When RhSi (P213) is measured, the formation enthalpy is -122.17 kJ/mol.
Task: estimate the DFT (r2SCAN) result for RhSi in Pnma.
Answer: heat of formation -0.85 eV/atom

As measured, TiSi (orthorhombic, Pnma) has a formation enthalpy of -39.2 kcal/mol.
Task: estimate the RPBE on r²SCAN geometries result for TiSi in Pnma.
Answer: heat of formation -0.74 eV/atom